crystal & space group & method & average volume per atom [Å³ per atom] \\
\hline
tetragonal In5 Rh1 Zr1 & P4/mmm & r2SCAN meta-GGA & 22 \\
hexagonal Au3 Cu3 Zn1 & P6_3/m & r2SCAN meta-GGA & 14 \\